Simulation summary

formula & space group & system & method & remark & result \\
\hline
amorphous In-Ga-Zn oxide (In:Ga:Zn = 3:1:1) & - & In atom (bonded to 6 O; 3.74 Å from the defect) at an O vacancy holding one H (charge +1; as H on metal; the missing O was bonded to 2 In and 2 Zn; nearest metals Zn at 2.0 Å, In at 2.1 Å, In at 2.4 Å, Zn at 2.6 Å and Zn at 3.1 Å) & LAK on r2SCAN geometries & such values missed their lab check, which had only other elements; a learned potential made the glass & ¹¹⁵In NMR quadrupolar coupling parameter C_Q -279 MHz \\
bare W(100) surface & - & one impact of a neutral 15 eV He atom, incident along the normal, on a line that passes 1.41 Å from W at the top and 1.74 Å from W at the top, slab at 0 K, at the moment of the greatest force on the projectile & r2SCAN+rVV10 on r2SCAN geometries & not checked against measurements; one trajectory, not a mean & PE vs. resting slab + distant projectile 14.45 eV \\
ditantalum nitride & P-31m, No. 162 & migration of the F interstitial, 1 bar F$_2$ atmosphere, fastest transport direction, lying in the (001) plane, ideal dilute solution assumed, compound formation excluded & PBEsol + harmonic transition-state theory on rescaled r2SCAN geometries and vibrations & not checked against measurements; reaching this path from the most stable site may cost more & base-10 logarithm of the permeability in atoms per meter per second at 100 °C 6.8; base-10 logarithm of the permeability in atoms per meter per second at 400 °C 11.6; base-10 logarithm of the permeability in atoms per meter per second at 800 °C 13.8 \\
isolated P⁰–P⁰ atom pair & - & lowest-energy electronic solution found, vs. two non-interacting atoms & scalar-relativistic PBE0 & not checked against measurements & interaction energy ΔE$_{int}$ at 0.125 Å 11333.9 eV; interaction energy ΔE$_{int}$ at 0.15 Å 8300.0 eV; interaction energy ΔE$_{int}$ at 0.2 Å 4818.1 eV; interaction energy ΔE$_{int}$ at 0.25 Å 3028.2 eV; interaction energy ΔE$_{int}$ at 0.3 Å 2040.4 eV; interaction energy ΔE$_{int}$ at 0.35 Å 1464.0 eV \\
α-Al2O3 & R-3c & Rh on Al's site & DD-RSH-CAM & less sure for a partly filled d or f shell; a charge may not be stable; the carriers may be the host's own; the host's gap may be too wide & charge-state transition level (3+/4+) referenced to the VBM 0.49 eV; charge-state transition level (3+/4+) under the CBM 9.49 eV; charge-state transition level (2+/3+) referenced to the VBM 0.70 eV; charge-state transition level (2+/3+) under the CBM 9.28 eV \\
β-Si3N4 & P63/m & Ge on Si's site, net spin 1 μB at charge -1 and 0 μB at charge -2 & HSE06 & one charge is never the lowest (negative U); it has rearranged away from the named sites & ΔQ (-1/-2) 13.92 amu^½ Å; maximum atomic displacement between charge states -1 and -2 1.58 Å \\
RuAl(110) with 9.0 F per nm² on its terrace & - & etch step *AlF + *F → AlF2(g) (the Al is an adatom, and takes F from the terrace), 1.00 nm² slab cell & rev-vdW-DF2//r2SCAN+rVV10 & not checked against measurements; its electronic state is in doubt; r2SCAN+rVV10's magnetism here may be an artefact; the open-shell product is less sure & overall barrier including desorption (largest rise from any state to a later one) 2.63 eV \\
unsupported (100) thin film of brookite-phase TiO$_2$ with 6 cation layers & - & both surfaces with 1 × (2 Cl in place of one O) per 28 Å² cell each, indexed to a 9.2 Å × 5.4 Å × 5.1 Å cell & r2SCAN+rVV10 & not checked against measurements; the k-mesh can miss a band edge & electron affinity E$_{vac}$ − E$_C$ (bulk E$_C$, avg. of both faces) 5.87 eV \\
Ni$_2$Zn$_3$Ge & Fd-3m, No. 227 & at the r2SCAN equilibrium geometry & r2SCAN & - & G/A (ballistic) across (001) 0.560 ×10¹⁵ S/m²; G/A (ballistic) across (110) 0.571 ×10¹⁵ S/m²; G/A (ballistic) across (111) 0.564 ×10¹⁵ S/m² \\
gas-phase dissociative electron attachment e⁻ + BMe2(AsH3) → BMe(AsH3)⁻ + CH3 & - & - & ωB97M-V//ωB97X-D3(BJ) & not checked against measurements; the neutral has a lower form & reaction threshold energy from thermochemistry at 0 K 3.54 eV \\
sodium chloride & Fm-3m, No. 225 & (111) cleavage, cleaved between atomic layers 1.62 Å apart, one surface Na-terminated and the other Cl-terminated & r2SCAN & - & maximum atomic moment m$_{max}$ at a rigid cleavage opening of 3.6 Å 0.11 μ_B \\
SiI$_3$ on (131)-oriented C54 TiSi$_2$ with a mixed Si/Ti terminating layer (crystal axes chosen so that a < b < c) & - & - & rev-vdW-DF2 & some starts fell apart, so it may be short-lived & nearest surface Ti distance from adsorbate I 2.71 Å; nearest surface Ti distance from adsorbate Si 2.54 Å; shortest bond from adsorbate Si to surface Si 2.85 Å; longest intra-adsorbate I-Si bond length 2.92 Å \\
Si_Hf in the TaN(001)/a-HfO$_2$/TaN(001) stack & - & d = 2.4 Å from the electrode's outermost plane, interface 1, 1 N + 6 O coordination, 8.0×10¹³ cm^-2 & PBEsol & one site in one model; includes a wider rearrangement of the stack; not checked against measurements & formation energy with the Fermi level aligned to that of the electrode, using Si and hcp Hf as reference states 2.92 eV \\
YNi$_2$P$_2$ & I4/mmm, No. 139 & at the r2SCAN equilibrium geometry & r2SCAN + Boltzmann transport with a constant mean free path & this method missed its lab check & ordinary low-field Hall coefficient R$_H$ for B ∥ a at 295 K (negative for electrons) 2.73 ×10⁻¹⁰ m³/C; weak-field ordinary Hall constant at 295 K for a c-axis field (positive if hole-like) 3.35 ×10⁻¹⁰ m³/C; orientation-averaged normal Hall coefficient at 295 K (low field, negative for n-type conduction) 2.94 ×10⁻¹⁰ m³/C \\
α-cristobalite SiO$_2$(101) surface with 4.9 OCH$_3$ groups per nm² & - & surface O atom (bonded to C and Si; 1.3 Å below the surface's top heavy atom; one of 4 alike) & r2SCAN ΔSCF on r2SCAN+rVV10 geometries & its lab check passed, but had no case like this & oxygen 1s ionisation energy referred to the vacuum level and calibrated against one measured line 537.11 eV; O 1s CLS relative to the substrate component 0.26 eV; ΔBE_initial(O 1s) vs. substrate peak 0.04 eV; final-state (screening) contribution to the O 1s binding energy shift from the substrate line 0.22 eV \\
gas-phase reaction [LiCl]2 → 2 LiCl & - & - & ωB97M(2)//PBE0-D3(BJ) & - & dissociation enthalpy (T = 298 K) 209.6 kJ/mol \\